With r²SCAN+rVV10, we obtain for the reaction Zr-O + H2S → Zr-SH + H-O of one molecule with one Zr-O bond in amorphous ZrO2 (at one 2.18 Å bond picked as typical, with the attacked Zr bonded to 7 O, and the leaving O to 3 Zr at angles of 102° and 103° to the bond, in the product) (remark: a learned potential made the glass; other bonds change too; the attacked bond doesn't fully break) an interatomic distance from the attacked Zr center to the leaving-group O of 2.37 Å, a distance of the molecule's sulfur atom from the attacked zirconium atom of 3.11 Å, a separation between the incoming molecule's S and the transferred H of 4.40 Å and a distance of the transferred hydrogen atom from the leaving oxygen atom of 0.97 Å.